Simulation summary

- FrAgF6 (space group R-3m): r2SCAN in-plane electron effective mass m*_ab 2.7 mₑ, effective electron mass in the c direction 10 mₑ
- Ti2NiPtGa2 (space group P-6m2): r2SCAN formation enthalpy -0.70 eV/atom
- Zn2VO4 (space group C2/m): r2SCAN+U shifted to the HSE06 gap long-wavelength limit of the optical refractive index n_∞ 2.22, clamped-ion dielectric permittivity ε(∞) 4.94, refractive index n (λ = 589 nm) 2.32, long-wavelength refractive-index anisotropy 0.249, Δn at 589 nm 0.298, ν_d 16
- KGaNpO5 (space group C2/c): r2SCAN formation enthalpy -2.56 eV/atom
- Li3Mg2NpS6 (space group C2/m): r2SCAN volume 18.4 Å3/atom
- C11H10Br2O2 (space group P-1): r2SCAN+rVV10 m_e* (13° from [011]) 4.3 mₑ, m_e* (21° from [1−11]) 6.5 mₑ, m_e* (20° from [11−1]) 14 mₑ
- C8H14N4NiO8 (space group C2/c): r2SCAN+rVV10 theoretical smallest direct gap 3.46 eV
- SrSnSe2F (space group P4/nmm): r2SCAN principal component of the electric field gradient at the fluorine site 1.24 ×10²¹ V/m², F-site field-gradient asymmetry parameter 0.00
- C2H3CuN4 (space group P21/c): HSE06 theoretical energy band gap 4.03 eV
- Ba2CaMg9 (space group R-3m): r2SCAN imaginary part of the interband dielectric function at 0.5 eV 121, imaginary part of the interband dielectric function at 0.75 eV 61, imaginary part of the interband dielectric function at 1 eV 34, imaginary part of the interband dielectric function at 1.25 eV 19, imaginary part of the interband dielectric function at 1.5 eV 14, imaginary part of the interband dielectric function at 2 eV 12
- C14H7F4NO (space group P-1): r2SCAN+rVV10 volume 9.7 Å3/atom
- Eu2TaN3 (space group Cmc21): r2SCAN Eu local moment 6.61 μB, Ta local moment 0.03 μB
- WNi12Zn3 (space group P4/mmm): r2SCAN average QTAIM charge of W 0.87 e, average QTAIM charge of Ni -0.15 e, average QTAIM charge of Zn 0.31 e
- Ba2La3Te6 (space group C2/m): r2SCAN+rVV10 theoretical energy band gap 0.00 eV
- BaSr2Mg2 (space group P4/mbm): r2SCAN formation enthalpy -0.01 eV/atom
- ordered Ti2Ga0.5Al0.5 (space group P4/mmm): r2SCAN dip position in the reflection spectrum 390 nm, reflectivity at the dip 45 %